DFT results

crystal	symmetry	system	method	DOS spin polarization near E_F [%]	maximum spin magnetic moment on a single atom [μB]
NbCo4Mo5	P4/mmm	-	GAM	-18.88	1.755
Eu₃SnZnTe₅	R3m	pressurized to 0.5 GPa	GGA-PBEsol	93.00	6.845